When Heusler LiNi2Ge (Fm-3m) is calculated with DFT (r2SCAN), the lattice constant a is 5.617 Å. We ran DFT (r2SCAN) on Mg2Zn4S5Se (Cm) and found that its lattice constant a is 14.47 Å, its lattice constant b is 3.905 Å and its lattice constant c is 9.310 Å. When Co6PtNi2Al3 (C2/m) is calculated with DFT-PBEsol, the lattice constant a is 12.36 Å, the lattice constant b is 5.051 Å and the lattice constant c is 4.400 Å. When HfSn3S2Se6 (Pm) is calculated with r2SCAN+D3(BJ), the lattice constant a is 6.547 Å, the lattice constant b is 3.767 Å and the lattice constant c is 12.38 Å.